First-principles data

We ran DFT (LDA) on Sb4SeS (space group P-3m1) (on the lattice of Bi4SeS) (remark: doubtful) and found that its mean density of states in a window of roughly ±0.4 eV centred on EF is 0.461 states/eV per atom.

We ran DFT-PBEsol on MgNi2P (space group Pnma) (+0.5% uniaxial strain along [001]) and found that its mean density of states in a window of roughly ±0.4 eV centred on EF is 0.384 states/eV per atom, its strain-induced change in total energy is 0.145 meV atom⁻¹ and its uniaxial tensile stress (negative in compression) is 0.650 GPa.

We ran DFT-PBE on Ir2RuPtSi8 (space group Pmm2) and found that its mean density of states in a window of roughly ±0.4 eV centred on EF is 0.381 states/eV per atom.

We ran DFT-PBE on RhCo (space group R-3m) (remark: not the ground state) and found that its mean density of states in a window of roughly ±0.4 eV centred on EF is 1.415 states/eV per atom, its spin polarization near EF is -14.76 % and its max. atomic spin moment ms is 1.639 μB.

We ran DFT-PBE on Ca2Cu (space group Pnma) and found that its mean density of states in a window of roughly ±0.4 eV centred on EF is 0.770 states/eV per atom.

When Nb2CN (space group P4/nmm) is calculated with PW91 (remark: doubtful), the mean density of states in a window of roughly ±0.4 eV centred on EF is 0.468 states/eV per atom.

We ran WC on NaMg14V (space group P-6m2) and found that its mean density of states in a window of roughly ±0.4 eV centred on EF is 0.520 states/eV per atom, its spin polarization near EF is 11.60 % and its max. atomic spin moment ms is 2.449 μB.

We ran DFT-r2SCAN on Na2LiOs2O6 (space group R-3) and found that its mean density of states in a window of roughly ±0.4 eV centred on EF is 0.414 states/eV per atom, its spin polarization near EF is 15.81 % and its max. atomic spin moment ms is 0.382 μB.

When Sr3Nb2SnO9 (space group P4/mmm) is calculated with DFT-PBE, the mean density of states in a window of roughly ±0.4 eV centred on EF is 0.199 states/eV per atom.

When Si11C (space group Pm) (-1% biaxial strain in the (001) plane) is calculated with GFN1-xTB (tight binding), the mean density of states in a window of roughly ±0.4 eV centred on EF is 0.108 states/eV per atom, the strain-induced change in total energy is 2.304 meV atom⁻¹ and the average of the two in-plane principal stresses (tension taken as positive) is -1.793 GPa.

When AgCu4As3S4 (space group Pm) is calculated with DFT-PBE, the mean density of states in a window of roughly ±0.4 eV centred on EF is 0.328 states/eV per atom.

When hexagonal Laves phase HfFe2 (at 5 GPa) is calculated with DFT-PBE, the mean density of states in a window of roughly ±0.4 eV centred on EF is 0.909 states/eV per atom, the spin polarization near EF is -8.37 % and the max. atomic spin moment ms is 1.714 μB.